Simulation summary

Formula; Space group; Case; Theory; Remark; Result
TiSSe; P-3m1; sheet, 4 layers; LDA; doubtful: it includes the strain energy of another functional's geometry; energy of cleavage 0.30 J/m^2
O8ScTa2Y; P2; substitutional W impurity at the Ta site (W_Ta) (site 1 of 2), 1 in 4; TPSS; -; "computed largest gap near EF 3.156 eV; computed HOMO-LUMO energy gap ΔEHL 0.236 eV"
B2 AgMg(110) surface; -; 9.3 Å film; LDA; -; density of electronic states g(E) within roughly 0.2 eV on either side of the Fermi level 0.316 states/eV per atom
Co2Si2Zr(100) surface; I4/mmm; 3.7 Å film; PET-OMat-S (machine-learned potential); -; surface energy 2.27 J/m^2